Formula, Space group, System, Functional, Remark, Result
ordered Sc0.5In0.5N, "C2/m, No. 12", -, PBEsol, -, computed energy gap 1.1 eV
MnP2GeSe6, -, "Se_P^{0} in a sheet, 30-atom cell, from the pure elements", PBE, doubtful: it includes the strain energy of another functional's geometry, energy of formation 1.7 eV
Ca5CdO6, "P2/m, No. 10", -, mBJ, -, computed energy gap 4.9 eV
MoSSe, -, "Cl_Se in a sheet, 25% Cl", BLYP, doubtful, total spin moment ms of the cell 0.234 μ_B; maximum spin magnetic moment on a single atom 0.058 μ_B